Within r2SCAN+SOC, Pt4Si3Ge [Pm] is found to have an electronic DOS in a window of about ±0.4 eV centered on the Fermi energy of 0.242 states/eV per atom and an energy relative to the composition-weighted average of PtSi and PtGe in their Pnma forms of 4.267 meV atom⁻¹.
Within HSE06, Cu2CdGeTe4 [I-42m] (+0.8% uniaxial strain along [001]) is found to have a calculated band-gap energy of 0.73 eV.